Task: estimate the HSE06 result for LiAlI4 in I-4.
Answer: stiffness matrix element C13 4.36 GPa, stiffness matrix element C33 8.87 GPa, stiffness matrix element C44 4.52 GPa, isotropic Poisson ratio (VRH) 0.232, aggregate compressional wave velocity V_P 1.518 km s⁻¹ and aggregate shear-wave velocity V_S 0.897 km s⁻¹

Q: What does PBEsol give for MgLaAg₂ in #166?
A: The stiffness matrix element C13 is 48.07 GPa, the stiffness matrix element C33 is 61.97 GPa, the stiffness matrix element C44 is 26.84 GPa, the isotropic Poisson ratio (VRH) is 0.332, the aggregate compressional wave velocity V_P is 3.623 km s⁻¹ and the aggregate shear-wave velocity V_S is 1.819 km s⁻¹.

Task: estimate the PBEsol result for Na3As-type Li₃P.
Answer: stiffness matrix element C13 3.80 GPa, stiffness matrix element C33 107.8 GPa, stiffness matrix element C44 25.82 GPa, isotropic Poisson ratio (VRH) 0.165, aggregate compressional wave velocity V_P 7.726 km s⁻¹ and aggregate shear-wave velocity V_S 4.894 km s⁻¹

Q: What does r2SCAN give for MgPd₂Ga in #123 (remark: doubtful: it relaxed to a cell whose proportions differ from the given one's by over 8%)?
A: The stiffness matrix element C13 is 126.4 GPa, the stiffness matrix element C33 is 144.6 GPa, the stiffness matrix element C44 is 66.38 GPa, the isotropic Poisson ratio (VRH) is 0.382, the aggregate compressional wave velocity V_P is 4.575 km s⁻¹ and the aggregate shear-wave velocity V_S is 1.998 km s⁻¹.